First-principles data

Ru2Ni4Al2C in P4/mmm; r2SCAN; formation energy: -0.29 eV per atom
CuRu4 in C2/m; r2SCAN; formation energy: 0.20 eV per atom
Cr2Co in Fd-3m; SCAN (remark: doubtful: it includes the strain energy of another functional's geometry); formation energy: 0.56 eV per atom
Hg2OTe in I-42d; r2SCAN; formation energy: -0.16 eV per atom
BaCaAg in Cmcm; LDA (remark: doubtful: it includes the strain energy of another functional's geometry); formation energy: -0.09 eV per atom
ZrSnS2Te2 in Cm; rVV10; formation energy: -0.75 eV per atom
Mg2YLuAu4Zn4 in P2/m, 1/1 superlattice; LAK (remark: doubtful: it includes the strain energy of another functional's geometry); formation energy: -0.52 eV per atom
NbPt3 in I4/mmm; r2SCAN+D3(BJ); formation energy: -0.72 eV per atom
Ir3Au2 in R-3m; MS0 (remark: doubtful: it includes the strain energy of another functional's geometry); formation energy: 0.32 eV per atom
Am2O2BrCl in P4mm, 1/1 superlattice; PBEsol; formation energy: -2.73 eV per atom
Pd6CuAuIn2 in P-1, 2/2 superlattice; r2SCAN; formation energy: -0.39 eV per atom
Mn4Fe in I4/m; r2SCAN (remark: doubtful: it includes the strain energy of another functional's geometry); formation energy: 0.42 eV per atom